Computed values

HCN adsorbed on Si-terminated NiSi2(111) by rev-vdW-DF2 → vibrational zero-point energy change accompanying adsorption 0.07 eV, net Bader charge of the adsorbate -1.26 e, ΔΦ upon adsorption (1 adsorbate per 1.15 nm²) 0.03 eV, highest harmonic wavenumber of the adsorbate 2917 cm⁻¹